Computed values

compound & system & functional & remark & E$_{mix}$ (reference: SnGeS$_2$Se$_2$ and SnGeS$_2$Te$_2$ sheets of the same type) [meV per atom] \\
\hline
ordered Sn$_{0.5}$Ge$_{0.5}$STe$_{0.75}$Se$_{0.25}$ & nanosheet & DFT (PBEsol) & doubtful: it includes the strain energy of another functional's geometry & 3.330 \\